crystal; space group; functional; result
NaGaSeS; I2₁2₁2₁, #24; r2SCAN + spin-orbit coupling; "spin splitting of the valence band 8 meV; valence-band linear Rashba/Dresselhaus spin-splitting coefficient 0.14 eV Å; energy separation of the spin-split conduction bands 0.00 meV"
Mo3Mn3N; Fd-3m; r2SCAN meta-GGA; "shortest Mo–N bond length 2.12 Å; shortest Mn–Mn distance 2.45 Å"